Simulation summary

Q: What does OFR2 give for TaNbRu2Co2Pt2 (space group Pmmm) (2/2 superlattice)?
A: The density of states N(E) averaged over approximately EF ± 0.4 eV is 0.760 states/eV per atom.

Task: estimate the r2SCAN result for TiGaRuIr (space group F-43m) (1/1 superlattice).
Answer: mass density 12.19 g/cc, average nearest-neighbor distance 2.630 Å, lattice constant a 6.073 Å, average nearest-neighbor distance around Ga (CN = 8) 2.630 Å and average nearest-neighbor distance around Ti (CN = 8) 2.630 Å